Calculated properties

r2SCAN run on beta-Ga2O3, As substituting for O (As_{O}), Wyckoff letter i, multiplicity 4, bonded to 3 Ga, mean bond length 1.87 Å finished: shortest As–Ga separation, defect charge -1 = 2.24 Å, As dopant offset from the lattice site at q = -1 = 0.63 Å
r²SCAN+rVV10 run on zinc-blende GaSb (F-43m), interstitial As finished: shortest As–Ga separation, defect charge +1 = 2.33 Å, shortest As–Ga separation, defect charge 0 = 2.37 Å, shortest As–Ga separation, defect charge -1 = 2.32 Å